Simulation summary

formula; space group; case; functional; remark; net p-electron spin within the atom's projector augmented-wave sphere [electrons]
monoclinic HfO2; P21/c; La on Hf's site next to a vacancy of O, charge 0, spin 1/2, on the O site with 3 Hf at a mean 2.08 Å, about C1 symmetry, nucleus: O with 3 Hf at 2.06 to 2.17 Å, 3.72 Å from the atom with the most spin; DFT-HSE06; -; 0.007
α-quartz SiO2; -; Al-Cu pair (Al_Si–Cu_i), charge +1, spin 1/2, about C1 symmetry, nucleus: O with 1 Si at 1.64 Å, 1 Al at 1.81 Å and 1 Cu at 1.99 Å, 1.99 Å from the atom with the most spin; DFT-HSE06; -; 0.066
θ-Al2O3; C2/m; vacancy of Al, charge +1, spin 1, on the Al site with 4 O at a mean 1.77 Å, about C1 symmetry, nucleus: O with 1 O at 1.32 Å and 1 Al at 2.07 Å, 6.5 Å from the atom with the most spin; DFT-HSE06; the state is in doubt; 0.491
beta-Si3N4; P6_3/m, no. 176; interstitial C (C_i), charge -1, spin 1/2, about Cs symmetry, nucleus: N with 3 Si at 1.69 to 1.78 Å, 2.48 Å from the atom with the most spin, mean of 2 alike; DFT-HSE06; -; 0.022